Crystal  Symmetry  System  Method  Remark  Result
MgScPt  -  (001) film, thickness: approx. 8 Å, indexing: ordered cell, substitution: Hf for outermost Sc  DFT (PBEsol)  -  mean nearest-neighbor separation 2.623 Å; separation of the outermost nuclei along the surface normal 6.476 Å; substituent–host nearest-neighbor distance in the film 2.575 Å
ordered W0.5Mo0.5Ru3  P-3m1  -  hybrid DFT (HSE06)  -  near-Fermi-level density of states (DOS, window half-width ≈ 0.4 eV) 0.839 states/eV per atom
Cu2HfSe3  C2/m  (110) surface, 7.5 Å film  hybrid DFT (HSE06)  -  calculated smallest direct gap 2.135 eV
YAu4Sn  P4/mmm  -  DFT-LDA  -  near-Fermi-level density of states (DOS, window half-width ≈ 0.2 eV) 0.355 states/eV per atom
SnGe11Si2  Cm  neutral Si_i defect, 42-atom host supercell  hybrid DFT (HSE06)  -  calculated largest energy gap near the Fermi level 0.343 eV; calculated ε(lowest unoccupied) − ε(highest occupied) 0.000 eV
Ca2Bi2Se5  P-3m1  Mg_Bi defect, 1-in-8 replacement  r2SCAN+D3(BJ)  -  substitution energy E_sub -0.9 eV
PbSnSSe  Cm  -  hybrid DFT (HSE06)  -  calculated largest energy gap near the Fermi level 1.341 eV; calculated ε(lowest unoccupied) − ε(highest occupied) 1.341 eV
L10 CoNi (110)  -  8.6 Å thin film  PBEsol+DMFT  -  calculated E_g 0.0 eV
BaHfAs2  R-3m  (11-20) surface, 4.0 Å film  DFT (PBEsol)  -  EA 3.0 eV
TiIrGe  P-6m2  (11-20) surface, 10.6 Å film  DFT (PBEsol)  -  electron work function 4.6 eV
In4AlP2As3  P1  neutral V_In defect (site 2 of 4), 30-atom host supercell  AM05  doubtful: the moment doesn't fit the electron count, so bands are partly filled on this k-mesh  total magnetization of the cell 0.681 Bohr magnetons; maximum site-projected spin moment 0.203 Bohr magnetons
BaPb2C2O6F2  R-3m  In_Pb defect, 1-in-8 replacement  r2SCAN+rVV10  doubtful: it includes the strain energy of another functional's geometry  substitution energy E_sub 1.0 eV
InNiO3 (001)  Pnma  10.2 Å thin film  DFT (r2SCAN)  -  electron work function 6.0 eV
MgCd3S2Se2  R3m  Na_Mg defect, 1-in-4 replacement  DFT (r2SCAN)  -  a 4.212 Å; lattice parameter c 41.69 Å; average distance from the dopant site to its 4 nearest neighbors 2.692 Å; per-atom volume change ΔV/V_0 1.053 %
YAu2Ga2 (100)  I4/mmm  6.0 Å thin film  hybrid DFT (HSE06)  -  calculated E_g 0.0 eV
ullmannite-type IrSbSe  P213  Bi substituting for Sb, 1 in 8  DD-RSH-CAM  -  calculated largest energy gap near the Fermi level 1.550 eV; calculated ε(lowest unoccupied) − ε(highest occupied) 1.550 eV